First-principles data

the (11-22)[1-100] symmetric tilt grain boundary in AlB2-type TiB2 by DFT-PBEsol (remark: not checked against measurements) → interfacial work of separation 5.09 J/m^2
gaseous TaCl3(OtBu)⁻, singlet, anion of: (tert-butoxo)trichlorotantalum by ωB97M-V//ωB97X-D3(BJ) (remark: spin-contaminated) → Eel(S = 1) − Eel(S = 0) 0.22 eV
wurtzite AlN doped with 27.1% Sc on the cation sites, (0001) film, 0% epitaxial strain, one Al35Sc13N48 SQS supercell by DFT (LDA) (remark: not checked against measurements) → piezoelectrically stiffened longitudinal sound velocity along the c axis 8.98 km s⁻¹
bare Ru(0001) slab, reaction HfCl4 → HfCl4* (between the inhibitors) at a full inhibitor layer of pivalic acid (bound by tBuCOOH → C5H9O2* + ½ H2; 3.8 per nm²), less one molecule per cell,, surface cell area 1.57 nm², p = 10 Pa by transition-state theory on r2SCAN+rVV10 (remark: not checked against measurements; from a constrained structure, not a true saddle; the inhibitors move aside, over an unknown barrier; the top may be a constrained point on the way into the layer; with estimated vibrations) → lg(A/s⁻¹) for the forward reaction of the adsorbed reactant, T = 250 °C 13.0, log10 k_fwd (k_fwd in s⁻¹, adsorbed reactant) at 250 °C 7.8